HSE06 on r2SCAN geometries run on amorphous InGaZnO4, In atom (bonded to 5 O; to 6 O without the defect; 2.62 Å from the defect) at interstitial H (charge +1; as a hydroxyl; nearest metals Ga at 2.5 Å, In at 2.6 Å, In at 2.7 Å, In at 2.9 Å and Ga at 2.9 Å) (remark: such values missed their lab check, which had only other elements; a learned potential made the glass; includes a lasting rearrangement of the glass) finished: ¹¹⁵In quadrupolar coupling constant C_Q = 364 MHz